{"formula": "gaseous MoF5", "case": "name: molybdenum pentafluoride", "xc": "binary-encounter-Bethe (BEB) theory on G0W0 levels//ωB97X-D3(BJ)", "remark": "not checked against measurements", "peak total electron-impact ionization cross section [Å²]": 9.94, "electron energy at the peak of the ionization cross section [eV]": 116}
{"formula": "gaseous GeF4(PMe3)", "case": "name: tetrafluoro(trimethylphosphine)germanium", "xc": "binary-encounter-Bethe (BEB) theory on Hartree-Fock orbitals with an ωB97M-V threshold", "remark": "this method missed its lab check", "peak total electron-impact ionization cross section [Å²]": 16.5}
{"formula": "gaseous SF", "case": "name: sulfur monofluoride", "xc": "binary-encounter-Bethe (BEB) theory on G0W0 levels//ωB97X-D3(BJ)", "remark": "this method missed its lab check", "peak total electron-impact ionization cross section [Å²]": 4.53}
{"formula": "gaseous NO", "case": "name: nitric oxide", "xc": "binary-encounter-Bethe (BEB) theory on G0W0 levels//ωB97X-D3(BJ)", "remark": "this method missed its lab check", "peak total electron-impact ionization cross section [Å²]": 2.94}
{"formula": "gaseous BH2(OEt)", "case": "name: ethoxyborane", "xc": "binary-encounter-Bethe (BEB) theory on G0W0 levels//ωB97X-D3(BJ)", "remark": "this method missed its lab check", "peak total electron-impact ionization cross section [Å²]": 9.82}
{"formula": "gaseous VMe2", "case": "name: dimethylvanadium", "xc": "binary-encounter-Bethe (BEB) theory on G0W0 levels//ωB97X-D3(BJ)", "remark": "not checked against measurements", "peak total electron-impact ionization cross section [Å²]": 11.8, "electron energy at the peak of the ionization cross section [eV]": 71}
{"formula": "gaseous SiH2(OiPr)", "case": "name: dihydrido(isopropoxo)silicon", "xc": "binary-encounter-Bethe (BEB) theory on G0W0 levels//ωB97X-D3(BJ)", "remark": "this method missed its lab check", "peak total electron-impact ionization cross section [Å²]": 14.4}
{"formula": "gaseous Al(OAc)3", "case": "name: tris(acetato)aluminium", "xc": "binary-encounter-Bethe (BEB) theory on Hartree-Fock orbitals with an ωB97M-V threshold", "remark": "this method missed its lab check", "peak total electron-impact ionization cross section [Å²]": 21.9}
{"formula": "gaseous BeF2", "case": "name: beryllium difluoride", "xc": "binary-encounter-Bethe (BEB) theory on Hartree-Fock orbitals with an ωB97M-V threshold", "remark": "this method missed its lab check; its ionization threshold is unsure", "peak total electron-impact ionization cross section [Å²]": 3.48}
{"formula": "gaseous TeF2", "case": "name: tellurium difluoride", "xc": "binary-encounter-Bethe (BEB) theory on G0W0 levels//ωB97X-D3(BJ)", "remark": "this method missed its lab check", "peak total electron-impact ionization cross section [Å²]": 6.78}
{"formula": "gaseous AlH2(CF3)", "case": "name: dihydrido(trifluoromethyl)aluminium", "xc": "binary-encounter-Bethe (BEB) theory on G0W0 levels//ωB97X-D3(BJ)", "remark": "this method missed its lab check", "peak total electron-impact ionization cross section [Å²]": 8.54}
{"formula": "gaseous BCl(OH)2", "case": "name: chlorodihydroxyborane", "xc": "binary-encounter-Bethe (BEB) theory on Hartree-Fock orbitals with an ωB97M-V threshold", "remark": "this method missed its lab check", "peak total electron-impact ionization cross section [Å²]": 7.66}
{"formula": "gaseous GeCl3(dmae)", "case": "name: trichloro(2-dimethylaminoethoxy)germane", "xc": "binary-encounter-Bethe (BEB) theory on G0W0 levels//ωB97X-D3(BJ)", "remark": "this method missed its lab check", "peak total electron-impact ionization cross section [Å²]": 28.4}
{"formula": "gaseous AlH(OSiH3)", "case": "name: hydrido(siloxo)aluminium", "xc": "binary-encounter-Bethe (BEB) theory on G0W0 levels//ωB97X-D3(BJ)", "remark": "this method missed its lab check", "peak total electron-impact ionization cross section [Å²]": 9.50}
{"formula": "gaseous SiHFClBr", "case": "name: bromochlorofluorosilane", "xc": "binary-encounter-Bethe (BEB) theory on G0W0 levels//ωB97X-D3(BJ)", "remark": "this method missed its lab check", "peak total electron-impact ionization cross section [Å²]": 11.1}
{"formula": "gaseous ReI5", "case": "name: rhenium pentaiodide", "xc": "binary-encounter-Bethe (BEB) theory on G0W0 levels//ωB97X-D3(BJ)", "remark": "not checked against measurements", "peak total electron-impact ionization cross section [Å²]": 34.9, "electron energy at the peak of the ionization cross section [eV]": 52}
{"formula": "gaseous ZnMe(dmp)", "case": "name: (3-dimethylaminopropyl)(methyl)zinc", "xc": "binary-encounter-Bethe (BEB) theory on Hartree-Fock orbitals with an ωB97M-V threshold", "remark": "this method missed its lab check", "peak total electron-impact ionization cross section [Å²]": 21.0}
{"formula": "gaseous SiCpMe2", "case": "name: (cyclopentadienyl)dimethylsilicon", "xc": "binary-encounter-Bethe (BEB) theory on Hartree-Fock orbitals with an ωB97M-V threshold", "remark": "this method missed its lab check", "peak total electron-impact ionization cross section [Å²]": 20.3}
{"formula": "gaseous SnCl4(OH2)", "case": "name: aquatetrachlorotin", "xc": "binary-encounter-Bethe (BEB) theory on G0W0 levels//ωB97X-D3(BJ)", "remark": "this method missed its lab check", "peak total electron-impact ionization cross section [Å²]": 19.2}
{"formula": "gaseous SiMe3(NMe2)", "case": "name: (dimethylamino)trimethylsilane (DMATMS)", "xc": "binary-encounter-Bethe (BEB) theory on Hartree-Fock orbitals with an ωB97M-V threshold", "remark": "this method missed its lab check", "peak total electron-impact ionization cross section [Å²]": 19.7}
{"formula": "gaseous ZnH(OiPr)", "case": "name: hydrido(isopropoxo)zinc", "xc": "binary-encounter-Bethe (BEB) theory on G0W0 levels//ωB97X-D3(BJ)", "remark": "this method missed its lab check", "peak total electron-impact ionization cross section [Å²]": 13.7}
{"formula": "gaseous InCl2(AsH3)", "case": "name: (arsine)dichloroindium", "xc": "binary-encounter-Bethe (BEB) theory on G0W0 levels//ωB97X-D3(BJ)", "remark": "this method missed its lab check", "peak total electron-impact ionization cross section [Å²]": 16.9}
{"formula": "gaseous ZnClBr", "case": "name: bromochlorozinc", "xc": "binary-encounter-Bethe (BEB) theory on G0W0 levels//ωB97X-D3(BJ)", "remark": "this method missed its lab check", "peak total electron-impact ionization cross section [Å²]": 10.2}